Simulation summary

r2SCAN+rVV10 predicts that the band of the bend of OH bonded to two Al and Ru (the lower in wavenumber of 2 such; one mode per cell) at the reacting site after the step Ru(chd)(CO)3 → Ru(chd)(CO)2* + CO (chd = 1,3-cyclohexadiene) on hydroxylated α-Al2O3(0001), with 15.3 bridging OH per nm² (1.4 nm² cell) (remark: the product may have lower forms) has a share of the named motion in the band of 72 %.

r2SCAN meta-GGA gives a substitutional lithium impurity at the beryllium site adjacent to a missing beryllium atom in wurtzite BeO [P6₃mc, #186] (minimum-energy configuration at every charge state) (remark: not checked against measurements) a lowest principal value of the elastic dipole (positive if it expands the crystal) (charge -1, Fermi level at the valence band top) of 2.6 eV, a middle principal value of the elastic dipole (positive if it expands the crystal) (charge -1, Fermi level at the valence band top) of 11.5 eV and a highest principal value of the elastic dipole (positive if it expands the crystal) (charge -1, Fermi level at the valence band top) of 16.0 eV.

rev-vdW-DF2 on r2SCAN+rVV10 geometries gives the reaction Si-O + HCl → Si-Cl + H-O of one molecule with one Si-O bond in amorphous SiO2 of low density (at one 1.62 Å bond picked as typical, with the attacked Si bonded to 4 O, and the leaving O to 2 Si at an angle of 123° to the bond) (remark: not checked against measurements; the glass is a bond-switching model) an energy of the molecule beside the bond before it reacts (relative to the free gas and the empty glass) of -0.33 eV.

PBEsol at r2SCAN's lattice predicts that a substitutional phosphorus impurity at the tellurium site in zinc blende ZnTe (-1 charge state, Td symmetry) has a mean distance from P to 4 Zn neighbours (for the defect's P, 64-site cell, one k-point) of 2.330 Å.

DFT (PBEsol) gives a 4-atom Sn cluster on monolayer 1T-PtSe2 (unreacted with the surface) (remark: the same calculation in r2SCAN+rVV10 missed its lab check) an energy of the heaped or upright form less the flat-lying form of 0.16 eV.

r2SCAN meta-GGA gives the interstitial-substitutional H-P pair (P on the Mo site) in Mo [Im3̄m, #229] (4.21 Å pair in a 108-site cell, 1 host atom common to both first shells, H–Mo coordination number 4) (remark: not checked against measurements; may not be converged with the k-mesh) a binding energy (positive if they attract) of 0.032 eV.

rev-vdW-DF2//r2SCAN+rVV10 predicts that the reaction O-SiMe2(NMe2)* + H2O → O-SiMe2(OH)* + HNMe2 (co-reactant's ligand exchange; following O-H* + SiMe2(NMe2)2 → O-SiMe2(NMe2)* + HNMe2; the grafted Si is bonded to one O of the surface) on amorphous InGaZnO4 with 6.9 OH per nm² (1.16 nm² cell) (remark: not checked against measurements; includes a rearrangement after desorption; one patch of a glass that a learned potential made; the by-product is still bonded) has a desorption energy of the gaseous product of -0.51 eV.

LAK on r2SCAN geometries gives an O atom (bonded to 2 In and 2 Zn; 3.08 Å from the defect) at an O vacancy holding one H (charge +1; as H on metal; the missing O was bonded to 2 In and 2 Zn; nearest metals Zn at 2.0 Å, In at 2.2 Å, Zn at 2.3 Å, In at 2.4 Å and In at 2.8 Å) in indium zinc oxide (amorphous, 1 In per 5 Zn) (remark: such values missed their lab check; a learned potential made the glass) a quadrupole coupling C_Q of ¹⁷O of 2.78 MHz.

HSE06 hybrid DFT predicts that Si on Al's site next to a vacancy of Al in wurtzite AlN [P63mc] (net spin 1 μB at charge -1 and 0 μB at charge -2, in a metastable form at charge -1) (remark: the carrier changes its orbital on the way; such barriers missed their lab check, and real ones can be far lower) has a classical capture barrier from the configuration-coordinate curves (electron capture at charge -1) of 1.66 eV, a Marcus capture barrier (electron capture at charge -1) of 1.92 eV and a Marcus capture barrier (hole capture at charge -2) of 0.88 eV.

r2SCAN + transition-state theory predicts that oxygen vacancy in amorphous In–Sn–Zn–O (In:Sn:Zn = 3:1:2) (site average) (remark: a learned potential made the glass; not checked against measurements; leaves out hops that are too fast for the theory, which lowers the mean) has a log10 of the lowest-barrier hop's rate per second (charge +2, the vacancy moves, at 250 °C) of 6.8 and a log10 of the lowest-barrier hop's rate per second (charge +2, the vacancy moves, at 400 °C) of 8.2.

harmonic transition-state theory on r2SCAN+rVV10//rev-vdW-DF2 predicts that the dissociation of adsorbed SiClI into adsorbed SiCl and I on the Co/Si-terminated CoSi₂(110) surface (remark: the same calculation in rev-vdW-DF2 missed its lab check on barriers) has a log10 of the forward rate constant in s⁻¹ (200 °C) of 9.5, a log10 of the forward rate constant in s⁻¹ (300 °C) of 10.0, a log10 of the forward rate constant in s⁻¹ (400 °C) of 10.4 and a log10 of the backward rate constant in s⁻¹ (300 °C, per site at unit coverages) of 2.0.

ωB97M-V//r2SCAN+rVV10 predicts that the reaction Hf* + 4 F* + 4 Si(CH3)3(OCH3)(g) → Hf vacancy + Hf(OCH3)4(g) + 4 SiF(CH3)3(g) at a top Hf atom (originally bonded to 6 F; already out on the surface, 6.3 Å from its lattice site) on fluorinated m-HfO₂(1̄11), F areal density 18.3 × 10¹⁴ cm⁻² (1.31 nm² supercell with the surface rebuilt) (remark: r2SCAN+rVV10 missed its lab check on which materials etch; the surface has many rebuilt forms, and lower ones may exist; the surface is metastable, as it has a lower form) has an overall reaction energy per atom removed of 2.30 eV.

r2SCAN meta-GGA predicts that decohesion at a (100) layer of hafnium atoms substituting for copper in Cu [Fm3̄m, #225] (hafnium sheet concentration 3.92/nm², equivalent to 1 in every 4 primitive planar cells, neutral supercell, split at an interlayer distance of 1.79 Å) (remark: this method missed its lab check) has a change in the relaxed work of separation per Hf atom (its segregation energy from the crystal to the new surface, negative if it embrittles) of -0.07 eV and a relative change in the relaxed work of separation (from the pure crystal's) of -1.3 %.

LAK on r2SCAN geometries predicts that an O atom (bonded to 1 Ga and 2 Zn at 1.80 to 1.95 Å) in amorphous Ga-Zn oxide (Ga:Zn = 1:2) (defect-free, quenched sample 7) (remark: such values missed their lab check; a learned potential made the glass) has a quadrupole coupling C_Q of ¹⁷O of 4.55 MHz.

LC-ωPBE-D3(BJ)/SMD//B3LYP-D4 predicts that Si(OH)₃(OCH₃) + H₃PO₄ → CH₃OH + Si(OH)₃(OP(O)(OH)₂) in aqueous solution (undissociated solutes at 1 mol L⁻¹ in pure water, no explicit solvent molecules) (remark: checked against only a few measurements) has a Gibbs energy of reaction at 25 °C of -3.7 kJ/mol.

HSE06 hybrid DFT predicts that Cd on Ga's site next to a vacancy of Ga in wurtzite GaN [P63mc] (net spin 3 μB at charge -1 and 2 μB at charge -2) (remark: the spin is unsure; the pair isn't bound at some charges) has a transition level above valence band (-1/-2) of 1.72 eV and a transition level below conduction band (-1/-2) of 1.50 eV.

r2SCAN meta-GGA predicts that platinum diffusion via vacancies in IrO₂ (iridium oxide) [P4₂/mnm, #136] (substitutional on the Ir site, paired with V_Ir) (remark: not checked against measurements; a structure wasn't relaxed in its final electronic state) has a solute-vacancy binding energy (positive if they attract) of 0.06 eV.

r2SCAN+rVV10 gives (001)-oriented polar orthorhombic ZrO₂ (space group Pca2_1) between short-circuited (110)-oriented tungsten electrodes (8 cation planes thick, bcc W strained to fit the film, abrupt single-domain model, polarization counted from cubic fluorite, with 1/2 H added for each outermost cation at its top interface, polarized away from the top interface) (remark: the same calculation in HSE06 missed its lab check) an electron barrier (interface that the polarization points away from) of 1.56 eV, an electron barrier (interface that the polarization points toward) of 1.92 eV, a hole barrier (interface that the polarization points away from) of 2.86 eV and a hole barrier (interface that the polarization points toward) of 2.50 eV.

RPBE//rev-vdW-DF2 predicts that Al(CH₃)₃Cl* → Al(CH₃)₂Cl* + CH₃* on Al-terminated Ni₂Al₃(101̄1) (remark: this method puts whole depositions too far uphill) has a reaction energy (each species adsorbed separately) of -0.72 eV.

RPBE//rev-vdW-DF2 predicts that the decomposition of SiIN(CH₃)₂* into SiN(CH₃)₂* and I* over Si/Ti-terminated TiSi₂(131) in the C54 phase (lattice constants ordered a < b < c) (remark: a bond is so stretched that an adsorbate may be little more than its pieces) has an activation barrier from the adsorbed reactant of 0.38 eV.

HSE06+D3(BJ) predicts that an S vacancy decorated with 2 H atoms in the interfacial region of amorphous HfO₂ on monolayer MoS₂ (located in the single layer of MoS₂, 1.5 Å off interface #1) (remark: one site in one model; the passivant doesn't stay bonded at the defect; its depth differs with its charge; not checked against measurements) has a binding energy (positive if bound) relative to 2 separate atoms of interstitial H 0.2 Å into the amorphous HfO2 (Fermi level at the VBM of monolayer MoS2) of -0.58 eV and a binding energy (positive if bound) relative to 2 separate atoms of interstitial H 0.2 Å into the amorphous HfO2 (Fermi level at mid-gap of monolayer MoS2) of -0.40 eV.

DD-PBE0 on HSE06 geometries predicts that Cu on Mg's site in MgO [Fm-3m] (charge +1, spin 1, about Oh symmetry, nucleus: Mg with 6 O at 2.08 to 2.11 Å, 2.98 Å from the atom with the most spin, mean of 12 alike) (remark: the sign means little, as η is near 1) has a quadrupole coupling eQVzz/h of ²⁵Mg of -1.01 MHz.

DFT (PBEsol) gives the band of the symmetric Si-C stretch of CH3 bonded to Si (one mode per cell) at the reacting site before the step SiMe3* → SiMe2* + Me* (earlier: SiMe3(NMe2) dissociates at its bond to NMe2) on pristine Ir(111) slab (1.0 nm² surface cell) (remark: not checked against measurements) an infrared intensity (per cell, field normal to the surface) of 6.5 km/mol.

r2SCAN meta-GGA gives a substitutional copper impurity at the zinc site adjacent to a substitutional nitrogen impurity at the oxygen site in wurtzite ZnO (minimum-energy configuration at every charge state) (remark: not checked against measurements) a relaxation volume (charge 0) of -0.9 Å³, a slope of the formation energy with tensile biaxial strain in the (001) plane (charge 0) of -9 meV/%, a slope of the formation energy with tensile strain under uniaxial stress along [100] (charge 0, minimum over orientations) of -23 meV/% and a slope of the formation energy with tensile strain under uniaxial stress along [100] (charge 0, maximum over orientations) of 8 meV/%.

r2SCAN on HSE06 geometries gives a substitutional zinc dopant in diamond (C) (charge +1, spin 3/2, about Td symmetry, nucleus: C with 4 C at 1.50 to 1.55 Å, 1.5 Å from the atom with the most spin, mean of 12 alike) (remark: in a test radical the isotropic part was over 25% off the all-electron value) an isotropic ¹³C hyperfine coupling a of -3.47 MHz and an axial ¹³C hyperfine coupling b (A∥ = a + 2b) of 1.09 MHz.

ωB97M-V/SMD//B3LYP-D4 predicts that the second transition state of water attack on the SiO₂ model cluster Si(OH)₂F-OSi(OH)₃ in aqueous solution (Si–O cleavage pathway) (no further explicit waters, etchant at 1 mol/L, associative path; at this point: Si-O breaks and H transfer) has a Si-O Wiberg bond order (bond to the leaving group) of 0.12, an intrinsic atomic orbital charge on the central Si of 2.00 e and an intrinsic atomic orbital charge on the leaving O of -1.11 e.

r2SCAN+rVV10 gives one CO2 molecule in amorphous GeSe2 (at one cell's lowest site, centred 3.14 Å from the nearest atom of the undisturbed glass, closest contact C to Se 3.28 Å, at rest) (remark: a learned potential made the glass) a Bader charge of the molecule of -0.07 e, a longest bond length in the molecule of 1.172 Å, a largest displacement of an atom of the glass of 0.18 Å and a strain energy of the glass of 0.02 eV.

RPBE ΔSCF on r2SCAN+rVV10 geometries gives a surface Ni atom (bonded to 9 Ni, and to 2 C and Mo of the adsorbate; 0.1 Å above the adsorbate-free surface's top heavy atom) beside reacted Mo(CO)6 (split into C5MoO5 (on Ni) and CO (on Ni)) on pristine nickel (111) substrate (adsorption density 1.20 nm⁻²) (remark: its lab check passed, but had no case like this; other products may be lower; about the mean of a spin-split line) a core-level Ni 2p3/2 binding-energy shift (relative to the substrate's own line) of 0.08 eV.

ωB97M-V//ωB97X-D3(BJ) gives the gas-phase abstraction MoCp2Cl2 + SiCl3 → MoCp2Cl + SiCl4 (remark: this method missed its lab check on transition metals' reaction enthalpies) a reaction enthalpy at 298 K of -183.3 kJ/mol, a Gibbs energy of reaction at 100 °C and 1 bar of -174.8 kJ/mol, a Gibbs energy of reaction at 200 °C and 1 bar of -172.5 kJ/mol, a Gibbs energy of reaction at 300 °C and 1 bar of -170.2 kJ/mol and a Gibbs energy of reaction at 400 °C and 1 bar of -167.8 kJ/mol.

r2SCAN+rVV10 gives a single Mg adatom on one-layer MoSe₂ a distance to the nearest Se atom (at its lowest site) of 2.87 Å, a height above the clean surface's outermost atom (at its lowest site) of 2.16 Å, a Bader charge (at its lowest site) of 0.73 e and a magnitude of its Hirshfeld spin moment (at its lowest site) of 0.00 μB.

rev-vdW-DF2 gives the reaction NiCp(NO)* → Ni(cyclo[CCHCHCHCH])(NO)* + H* on Ni/Si-terminated NiSi(111) precovered with 2.6 N(CH3)2 per nm² (supercell area of 1.16 nm²) (remark: this method missed its lab check on clean surfaces' barriers; the layer rearranges into a higher form than its reference, and a lower one may exist; a lower path may have been missed) an energy of the transition state relative to the gas-phase reactant of -0.42 eV.

PBEsol on rescaled r2SCAN geometries predicts that an excess hydrogen atom in a-Ta₅₀C₂₅N₂₅ (most favorable site in a single supercell, 1.91, 2.01 and 2.02 Å from nearby Ta atoms, zero-point energy not included) (remark: not checked against measurements; a learned potential made the glass) has a solution energy at the most stable site (per atom, from H2 gas) of -0.62 eV.